Computed values

InGaSe$_2$I$_2$ in Cm by HSE06+D3(BJ) -> formation energy -0.76 eV per atom
CsSrTlI6 in P312, on the lattice of CsSrInI6 by TASK -> theoretical band gap 1.54 eV
CoPtNi in Imm2 by DFT (LDA) -> net magnetic moment 0.91 μB per atom
In2GaSb3 in I-4m2 by DFT-HSE06 -> theoretical smallest direct gap 0.256 eV
K$_2$PtAs$_2$ in Cmcm by DFT-HSE06 -> theoretical band gap 1.15 eV
TaRu$_5$ in Amm2 by SevenNet-l3i5 (machine-learned potential) -> volume 14.6 Å³ per atom
YAl$_2$Ga$_2$N$_5$ in R3m by SevenNet-l3i5 (machine-learned potential) -> formation energy -0.92 eV per atom
Ti2NAs in P63/mmc by DFT-HSE06 -> theoretical band gap 0.00 eV
TlSbBr6 in C2/m by TASK -> mean electron effective mass 0.75 electron masses
HfZrCN in Pmn21, on the lattice of HfMoCN by DFT-HSE06 -> theoretical band gap 0.00 eV
GaAlN2 in P-4m2 by DFT-HSE06 -> theoretical smallest direct gap 4.106 eV
CaCu$_4$Cd in F$\bar{4}$3m by MACE-MPA-0 (machine-learned potential) -> volume 16.1 Å³ per atom
TiAu2Zn in I4/mmm, on the lattice of TiPd2Zn by revTPSS -> density of states within about 0.2 eV of the Fermi level 0.679 states/eV per atom, mean Fermi velocity 3.343 10⁵ m/s
Li$_2$Sn$_2$Se$_3$ in C2/m by PET-OMAD-S (machine-learned potential) -> formation energy -0.75 eV per atom
CuMn$_2$InS$_4$ in I$\bar{4}$2m, cell parameters taken from CuMn$_2$InSe$_4$ by DFT-PBEsol -> net magnetic moment 0.00 μB per atom
SnGe$_3$ in R$\bar{3}$m, +3% [11$\bar{2}$0] uniaxial strain, lateral dimensions fixed by HSE12 -> theoretical band gap 0.00 eV